Computed values

Within r2SCAN+rVV10, AlHo3S6 (Cmc21, no. 36) is found to have a ρ of 5.35 g/cc and a ΔE vs. competing phases of -7 meV per atom.
Within DFT-r2SCAN, C2LuMo (R-3m, no. 166) is found to have a ρ of 10.34 g/cc, a ΔE vs. competing phases of 86 meV per atom, an E_coh of 6.64 eV atom⁻¹ and a total density of states (TDOS) at E_F of 0.44 per eV per atom.
Within DFT-r2SCAN, BaCs4F6 (R-3c, no. 167) is found to have a ρ of 4.56 g/cc, a ΔE vs. competing phases of 54 meV per atom and an E_coh of 4.08 eV atom⁻¹.
Within vdW-DF-cx, Bi2OS2 (P4/nmm) is found to have a ρ of 7.67 g/cc and a ΔE vs. competing phases of -1 meV per atom.
Within DFT-r2SCAN, OSc3Zn3 (Fd-3m, no. 227) is found to have a ρ of 5.40 g/cc, a ΔE vs. competing phases of -8 meV per atom, an E_coh of 4.00 eV atom⁻¹ and a total density of states (TDOS) at E_F of 0.51 per eV per atom.
ordered Ba0.5Sr0.5 (Cmmm, no. 65) was studied in DFT-r2SCAN, where its ρ equals 3.03 g/cc, its ΔE vs. competing phases equals 3 meV per atom, its E_coh equals 1.93 eV atom⁻¹ and its total density of states (TDOS) at E_F equals 0.67 per eV per atom.
Experiment gives MgTi2O5 (Cmcm) a density of 3.58 g/cm³. Within r2SCAN+rVV10, karrooite (magnesium dititanate) is found to have a ρ of 3.68 g/cc, a ΔE vs. competing phases of 8 meV per atom and an E_coh of 6.55 eV atom⁻¹.
Sb4Se3 (Pnma) was studied in r2SCAN+D4, where its ρ equals 5.12 g/cc and its ΔE vs. competing phases equals 79 meV per atom.
BiO6VZn2 (P-1, no. 2) was studied in DFT-r2SCAN, where its ρ equals 6.22 g/cc, its ΔE vs. competing phases equals 3 meV per atom and its E_coh equals 4.62 eV atom⁻¹.
Within DFT-r2SCAN, Ti3Zn (Pm-3m) is found to have a ρ of 5.38 g/cc, a ΔE vs. competing phases of 22 meV per atom, an E_coh of 3.99 eV atom⁻¹ and a total density of states (TDOS) at E_F of 0.91 per eV per atom.
Within DFT-r2SCAN, PtGe4 (Ccce) is found to have a ρ of 9.07 g/cc, a ΔE vs. competing phases of 161 meV per atom, an E_coh of 4.27 eV atom⁻¹ and a total density of states (TDOS) at E_F of 0.16 per eV per atom.
Within r2SCAN+U, In3O6V (R-3, no. 148) is found to have a ρ of 6.58 g/cc and a ΔE vs. competing phases of 31 meV per atom.